Computed values

Within DD-PBE0 on HSE06 geometries, aluminum replacing silicon neighboring a vacancy on the oxygen sublattice in zirconium(IV) silicate (space group No. 141) (charge +2, spin 1/2, about C1 symmetry, nucleus: Zr with 8 O at 2.11 to 2.31 Å, 2.18 Å from the atom with the most spin) is found to have a quadrupolar coupling constant of ⁹¹Zr of -20.8 MHz and a net unpaired spin inside the atomic Voronoi polyhedron of -0.008 electrons.